Calculated properties

[DFT (PBEsol)] CoNiSi4 (space group C2/m), +3% uniaxial strain along [001]: density of states within about 0.4 eV of the Fermi level = 0.205 states/eV per atom